First-principles data

Ag2HPO4 (P3112) was studied in DFT (r2SCAN), where its mean atoms-in-molecules (AIM) charge on Ag equals 0.70 e, its mean atoms-in-molecules (AIM) charge on H equals 0.67 e, its mean atoms-in-molecules (AIM) charge on P equals 3.86 e and its mean atoms-in-molecules (AIM) charge on O equals -1.48 e.
Within r2SCAN+rVV10, ZrY3Rb3Te8 (R-3m) is found to have a mean atoms-in-molecules (AIM) charge on Rb of 0.79 e, a mean atoms-in-molecules (AIM) charge on Y of 1.87 e, a mean atoms-in-molecules (AIM) charge on Zr of 1.88 e and a mean atoms-in-molecules (AIM) charge on Te of -1.23 e.
Within DFT (r2SCAN), Pd3CaGe2 (C2/m) is found to have a mean atoms-in-molecules (AIM) charge on Ca of 1.43 e, a mean atoms-in-molecules (AIM) charge on Pd of -0.50 e and a mean atoms-in-molecules (AIM) charge on Ge of 0.04 e.
RhNiLa2Ge4 (Amm2) was studied in DFT (r2SCAN), where its mean atoms-in-molecules (AIM) charge on La equals 1.54 e, its mean atoms-in-molecules (AIM) charge on Ni equals -0.46 e, its mean atoms-in-molecules (AIM) charge on Rh equals -0.92 e and its mean atoms-in-molecules (AIM) charge on Ge equals -0.42 e.
Within DFT (r2SCAN), Zn2IrV (F-43m) is found to have a mean atoms-in-molecules (AIM) charge on V of 1.14 e, a mean atoms-in-molecules (AIM) charge on Ir of -1.58 e and a mean atoms-in-molecules (AIM) charge on Zn of 0.22 e.
Within r2SCAN+U, CrMgSi2O6 (C2/c) is found to have a mean atoms-in-molecules (AIM) charge on Mg of 1.77 e, a mean atoms-in-molecules (AIM) charge on Cr of 1.50 e, a mean atoms-in-molecules (AIM) charge on Si of 3.33 e and a mean atoms-in-molecules (AIM) charge on O of -1.66 e.
Rb3KTh2Se6 (C2/m) was studied in r2SCAN+rVV10, where its mean atoms-in-molecules (AIM) charge on Rb equals 0.80 e, its mean atoms-in-molecules (AIM) charge on K equals 0.79 e, its mean atoms-in-molecules (AIM) charge on Th equals 2.24 e and its mean atoms-in-molecules (AIM) charge on Se equals -1.28 e.
Within DFT (r2SCAN), Sc5CuAg4 (P4/mmm) is found to have a mean atoms-in-molecules (AIM) charge on Sc of 1.53 e, a mean atoms-in-molecules (AIM) charge on Cu of -1.56 e and a mean atoms-in-molecules (AIM) charge on Ag of -1.53 e.
Within DFT (r2SCAN), Cr5Sb4 (I4/m) is found to have a mean atoms-in-molecules (AIM) charge on Cr of 0.58 e and a mean atoms-in-molecules (AIM) charge on Sb of -0.72 e.
Within DFT (r2SCAN), Zn2Ca4Sr (P21/m) is found to have a mean atoms-in-molecules (AIM) charge on Sr of 1.17 e, a mean atoms-in-molecules (AIM) charge on Ca of 1.03 e and a mean atoms-in-molecules (AIM) charge on Zn of -2.65 e.
InPt2ScSr (I-4m2) was studied in DFT (r2SCAN), where its mean atoms-in-molecules (AIM) charge on Sr equals 1.41 e, its mean atoms-in-molecules (AIM) charge on Sc equals 1.58 e, its mean atoms-in-molecules (AIM) charge on Pt equals -1.59 e and its mean atoms-in-molecules (AIM) charge on In equals 0.20 e.
Rb2TeSe (Pnma) was studied in r2SCAN+rVV10, where its mean atoms-in-molecules (AIM) charge on Rb equals 0.78 e, its mean atoms-in-molecules (AIM) charge on Te equals -0.57 e and its mean atoms-in-molecules (AIM) charge on Se equals -0.98 e.
Within DFT (r2SCAN), ZnAu5 (P4/mmm) is found to have a mean atoms-in-molecules (AIM) charge on Au of -0.13 e and a mean atoms-in-molecules (AIM) charge on Zn of 0.65 e.
La6PtSb2 (P-62m) was studied in r2SCAN+rVV10, where its mean atoms-in-molecules (AIM) charge on La equals 0.97 e, its mean atoms-in-molecules (AIM) charge on Pt equals -2.24 e and its mean atoms-in-molecules (AIM) charge on Sb equals -1.80 e.
Within r2SCAN+U, Pu2ULaO8 (Pmmm) is found to have a mean atoms-in-molecules (AIM) charge on La of 2.16 e, a mean atoms-in-molecules (AIM) charge on U of 2.87 e, a mean atoms-in-molecules (AIM) charge on Pu of 2.51 e and a mean atoms-in-molecules (AIM) charge on O of -1.26 e.
CsCl-type ZnSc was studied in DFT (r2SCAN), where its mean atoms-in-molecules (AIM) charge on Sc equals 1.45 e and its mean atoms-in-molecules (AIM) charge on Zn equals -1.45 e.